r2SCAN meta-GGA gives SrPt2B (space group P6_222) a plasma energy ħω_p of 3.01 eV, an RMS Fermi velocity of 3.44 ×10⁵ m/s, a figure of merit ρ_0λ of 20.7 ×10⁻¹⁶ Ω m², a ħω_p,min of 2.26 eV, a maximum plasma energy ħω_p of 4.12 eV and a ρλ product along the best axis of 12.1 ×10⁻¹⁶ Ω m².
r2SCAN+rVV10 predicts that C9H9BN6O3 (space group P6_3/m) has a C 2p electron count per atom (filled states) of 2.6, an occupied C 2p band centre relative to the VBM of -5.47 eV, a H 1s electron count per atom (filled states) of 0.6, an occupied H 1s band centre relative to the VBM of -6.94 eV, a B 2p electron count per atom (filled states) of 1.1 and an occupied B 2p band centre relative to the VBM of -5.48 eV.
r2SCAN meta-GGA predicts that Mg6RhPd2 (space group P-3m1) has a width of the photon-energy range with hyperbolic dispersion of 0.00 eV and an absorptive part ε_2 of the interband dielectric function averaged from 800 to 2500 nm of 40.
r2SCAN meta-GGA predicts that Mg3Pd4Al2 (space group P-3m1) has a Pd 4d PDOS at E_F (states/eV/Pd atom) of 0.23 and an Al 3p PDOS at E_F (states/eV/Al atom) of 0.59.
r2SCAN+rVV10 predicts that BN (space group Fmm2) (remark: elastically unstable) has a stiffness coefficient c44 of -4.0 GPa, a stiffness coefficient c55 of 361 GPa and a stiffness coefficient c66 of 11.9 GPa.
r2SCAN+rVV10 gives La4NBrCl4 (space group C2/m) a −Re(ε)/Im(ε) at a wavelength of 633 nm of 0.19, a solar absorptivity of the opaque material of 65 %, a daylight transmission at 10 nm thickness of 71 %, a width of the photon-energy range with hyperbolic dispersion of 0.57 eV and an absorptive part ε_2 of the interband dielectric function averaged from 800 to 2500 nm of 7.3.
r2SCAN meta-GGA gives CaAg2ZrF8 (space group Pmmm) a Zr-site V_zz of -8.78 ×10²¹ V/m², an asymmetry parameter of the electric field gradient at Zr of 0.80, a modulus of the zirconium nuclear quadrupole coupling e²Qq/h of 37.4 MHz and a highest-frequency Zr NQR line of 10.2 MHz.
r2SCAN+rVV10 predicts that In4SnSe7 (space group Pmn2_1) has an average Bader volume of In of 20.5 Å³, an average Bader volume of Sn of 33.6 Å³ and an average Bader volume of Se of 35.4 Å³.
r2SCAN meta-GGA predicts that BaAgAl2 (space group Cmcm) has an incompressibility of 46 GPa.
r2SCAN+rVV10 gives C12H8CuIN4 (space group P-1) a computed minimum direct band gap with spin-orbit coupling of 1.32 eV.
r2SCAN meta-GGA predicts that YbIrGe (space group Pnma) has a plasma energy ħω_p of 1.76 eV, an RMS Fermi velocity of 1.05 ×10⁵ m/s, a figure of merit ρ_0λ of 23.5 ×10⁻¹⁶ Ω m², a ħω_p,min of 1.30 eV, a maximum plasma energy ħω_p of 2.38 eV and a ρλ product along the best axis of 13.7 ×10⁻¹⁶ Ω m².
r2SCAN meta-GGA predicts that LaIrIn2 (space group Cmcm) has a La 5d electron count per atom (filled states) of 2.1, a lanthanum 5d band centre (filled states only, Fermi level at zero) of -2.88 eV, a La 4f electron count per atom (filled states) of 0.2, a lanthanum 4f band centre (filled states only, Fermi level at zero) of -1.83 eV, an Ir 5d electron count per atom (filled states) of 8.1 and an iridium 5d band centre (filled states only, Fermi level at zero) of -2.54 eV.